Calculated properties

According to GFN1-xTB (tight binding), ordered Si$_{0.5}$Ge$_{0.5}$ (Pmma, orthorhombic) (+5.4% shear strain between [010] and [100]) has a strain energy of 6.471 meV per atom and a shear stress of 1.615 GPa. At the PBE level, ruthenium ditelluride (Pa-3, cubic) (+3% biaxial strain in the (001) plane) shows a strain energy of 31.80 meV per atom and a direction-averaged in-plane stress σ$_{ip}$ (positive for tension) of 7.069 GPa. According to PBE, ordered Si$_{0.5}$Sn$_{0.5}$ (Pmma, orthorhombic) (-3% uniaxial strain along [010]) has a strain energy of 7.951 meV per atom and a σ (uniaxial, tension positive) of -2.991 GPa. At the MACE-MPA-0+D3(BJ) (machine-learned potential) level, K$_{3}$Ca$_{2}$SbO$_{6}$ (Fddd, orthorhombic) (-3.6% uniaxial strain along [010], other dimensions held) shows a strain energy of 10.24 meV per atom and a σ (uniaxial, tension positive) of -6.555 GPa. According to PET-MAD-S 1.6 (machine-learned potential), Ti$_{6}$IrAu (Pm-3, cubic) (+1.5% uniaxial strain along [001]) has a strain energy of 1.774 meV per atom and a σ (uniaxial, tension positive) of 2.369 GPa. According to SevenNet-l3i5 (machine-learned potential), WMoN2 (Pmc21) (+3% biaxial strain in the (100) plane, other dimensions held) has a strain energy of 47.00 meV per atom and a direction-averaged in-plane stress σ$_{ip}$ (positive for tension) of 23.04 GPa. According to PBE, ordered In$_{0.5}$Ga$_{0.25}$Al$_{0.25}$As (Pm, monoclinic) (-1.5% biaxial strain in the (100) plane) has a strain energy of 5.017 meV per atom and a direction-averaged in-plane stress σ$_{ip}$ (positive for tension) of -1.950 GPa. At the PET-OMat-S (machine-learned potential) level, zinc-blende cadmium(II) oxide (+1.5% biaxial strain in the (001) plane) shows a strain energy of 1.286 meV per atom and a direction-averaged in-plane stress σ$_{ip}$ (positive for tension) of 0.799 GPa. At the PET-OMat-S+D3(BJ) (machine-learned potential) level, Hf2ZrTiO8 (C222) (+4.5% biaxial strain in the (001) plane) shows a strain energy of 30.28 meV per atom and a direction-averaged in-plane stress σ$_{ip}$ (positive for tension) of 7.963 GPa. According to SCAN, TiSiC$_{2}$ (P6$_{3}$mc, hexagonal) (-0.8% biaxial strain in the (11-20) plane) has a strain energy of 2.041 meV per atom and a direction-averaged in-plane stress σ$_{ip}$ (positive for tension) of -3.163 GPa. At the PET-OMAD-S (machine-learned potential) level, HfMoN$_{2}$ (Pnnm, orthorhombic) (+1% uniaxial strain along [010], other dimensions held) shows a strain energy of 2.152 meV per atom and a σ (uniaxial, tension positive) of 6.390 GPa. At the MACE-MPA-0+D3(BJ) (machine-learned potential) level, BiSb$_{3}$Te$_{6}$ (R3m, rhombohedral) (+4.5% biaxial strain in the (010) plane) shows a strain energy of 23.54 meV per atom and a direction-averaged in-plane stress σ$_{ip}$ (positive for tension) of 2.281 GPa. According to PET-MAD-S 1.6 (machine-learned potential), Pb$_{3}$Sn$_{2}$Se$_{2}$Te$_{3}$ (I4mm, tetragonal) (-1.5% uniaxial strain along [110]) has a strain energy of 2.523 meV per atom and a σ (uniaxial, tension positive) of -1.693 GPa. At the PET-OMAD-S (machine-learned potential) level, TaHf$_{4}$C$_{2}$N$_{3}$ (R-3m, rhombohedral) (+1.6% biaxial strain in the (0001) plane) shows a strain energy of 8.329 meV per atom and a direction-averaged in-plane stress σ$_{ip}$ (positive for tension) of 7.095 GPa. According to LDA, Pb2ZrTiO6 (Pmm2) (+2% biaxial strain in the (010) plane) has a strain energy of 6.645 meV per atom and a direction-averaged in-plane stress σ$_{ip}$ (positive for tension) of 3.861 GPa. At the GFN1-xTB (tight binding) level, CuPt-ordered GaAlAs2 (R3m) (+2% biaxial strain in the (0001) plane) shows a strain energy of 6.623 meV per atom and a direction-averaged in-plane stress σ$_{ip}$ (positive for tension) of 2.254 GPa. According to PBEsol, ordered Ba$_{0.5}$Sr$_{0.5}$TiO$_{3}$ (Cm, monoclinic) (+1.5% biaxial strain in the (001) plane) has a strain energy of 2.710 meV per atom and a direction-averaged in-plane stress σ$_{ip}$ (positive for tension) of 2.699 GPa. At the r²SCAN+D3(BJ) level, tetragonal bismuth oxide bromide (+1.5% uniaxial strain along [100]) shows a strain energy of 1.284 meV per atom and a σ (uniaxial, tension positive) of 1.330 GPa. According to PET-OMat-S (machine-learned potential), ZrTiGe2Si2 (C2) (+1% biaxial strain in the (001) plane) has a strain energy of 2.309 meV per atom and a direction-averaged in-plane stress σ$_{ip}$ (positive for tension) of 2.215 GPa. According to r²SCAN, Ca3Hf3Cd2C2 (P-4m2) (+3% biaxial strain in the (001) plane) has a strain energy of 17.92 meV per atom and a direction-averaged in-plane stress σ$_{ip}$ (positive for tension) of 4.352 GPa. According to MACE-MPA-0+D3(BJ) (machine-learned potential), Y$_{2}$ZrO$_{5}$ (C2/c, monoclinic) (+2.25% biaxial strain in the (001) plane, other dimensions held) has a strain energy of 15.49 meV per atom and a direction-averaged in-plane stress σ$_{ip}$ (positive for tension) of 7.264 GPa. At the SevenNet-l3i5 (machine-learned potential) level, Ga$_{6}$P$_{2}$As$_{3}$Sb (Cm, monoclinic) (+4.5% shear strain between [100] and [010]) shows a strain energy of 3.915 meV per atom and a shear stress of 1.191 GPa. At the CHGNet 0.3.0 (machine-learned potential) level, CdZnNbVO$_{7}$ (P1, triclinic) (-3% biaxial strain in the (001) plane) shows a strain energy of 8.983 meV per atom and a direction-averaged in-plane stress σ$_{ip}$ (positive for tension) of -3.159 GPa. At the PBEsol level, matlockite (PbFCl) (-4.5% uniaxial strain along [001]) shows a strain energy of 5.476 meV per atom and a σ (uniaxial, tension positive) of -1.972 GPa.